DFT results

Compound	Space group	Case	Theory	Remark	Result
kermesite (Sb2OS2)	P-1	Sb vacancy, site 2i at 0.33 0.85 0.59	HSE06 hybrid DFT	further charges may be stable	(+1/-3) thermodynamic transition level above the valence band edge 1.22 eV; (+1/-3) thermodynamic transition level below the conduction band edge 0.74 eV
Cu₂ScGaO₄	P-3m1, No. 164	Co(Sc)	r²SCAN with HSE06 band edges	-	(0/-1) thermodynamic transition level above the valence band edge 1.65 eV; (0/-1) thermodynamic transition level below the conduction band edge 0.87 eV
AlN	-	nearest-neighbor S(N)–C(N) pair	r2SCAN meta-GGA	at or just beyond a band edge in HSE06	(0/-1) thermodynamic transition level above the valence band edge 5.06 eV
orpiment (As2S3)	P21/c	interstitial As	r²SCAN+rVV10 with HSE06 band edges	further charges may be stable; From another starting structure this defect rearranged the whole cell, so a lower form exists, its energies are upper limits, and its levels may be wrong	(+3/+2) thermodynamic transition level above the valence band edge 0.62 eV; (+3/+2) thermodynamic transition level below the conduction band edge 2.10 eV; (+2/+1) thermodynamic transition level above the valence band edge 0.82 eV; (+2/+1) thermodynamic transition level below the conduction band edge 1.90 eV; (+1/0) thermodynamic transition level above the valence band edge 2.53 eV; (+1/0) thermodynamic transition level below the conduction band edge 0.19 eV
SrBe₂N₂	I4/mcm, No. 140	Si(N)	r²SCAN with HSE06 band edges	-	(0/-1) thermodynamic transition level above the valence band edge 2.42 eV; (0/-1) thermodynamic transition level below the conduction band edge 0.65 eV
Ag₂Ga₂TeS₃	C2, No. 5	Mg(Ga)	r²SCAN with HSE06 band edges	-	(0/-1) thermodynamic transition level above the valence band edge 0.10 eV; (0/-1) thermodynamic transition level below the conduction band edge 1.82 eV
K₆Si₂O₇	P2₁/c, No. 14	N(O), site 2a: 0 0 0	r²SCAN with HSE06 band edges	-	(+1/0) thermodynamic transition level above the valence band edge 0.91 eV; (+1/0) thermodynamic transition level below the conduction band edge 4.34 eV; (0/-1) thermodynamic transition level above the valence band edge 2.50 eV; (0/-1) thermodynamic transition level below the conduction band edge 2.75 eV
SnB2O3F2	P31m	O on F's site	r²SCAN+rVV10 with HSE06 band edges	-	(+1/0) thermodynamic transition level above the valence band edge 0.35 eV; (+1/0) thermodynamic transition level below the conduction band edge 5.46 eV; (0/-1) thermodynamic transition level above the valence band edge 1.06 eV; (0/-1) thermodynamic transition level below the conduction band edge 4.75 eV